- Ru$_3$Ir$_2$Ag (space group P3m1): PBEsol bulk modulus 293 GPa